DFT results

crystal & symmetry & system & theory & remark & result \\
\hline
YSc2Pd4In & R-3m & neutral Y-on-In antisite, 32-atom cell & r²SCAN & doubtful: the result may have an error that comes from the set-up or the analysis & mean outward shift of the defect site's first shell of neighbours 0.043 Å \\
ZrTi6VN4 & Amm2 & neutral N-site vacancy (next to 5 Ti and 1 V), 24 atoms/cell & r²SCAN & - & mean outward shift of the defect site's first shell of neighbours 0.017 Å; largest shift of a host atom 0.039 Å \\